Computed values

1. clean β-Ga2O3(010) slab, surface Ga atom (bonded to 3 O, and to O of the adsorbate; 0.1 Å below the adsorbate-free surface's top heavy atom) beside intact adsorbed EtOH, areal coverage of 0.73 per square nanometer: PBEsol ΔSCF on r2SCAN+rVV10 geometries (remark: its lab check passed, but had no case like this; the surface is metastable, as it has a lower form) ΔEB(Ga 2p3/2) relative to the substrate line -0.10 eV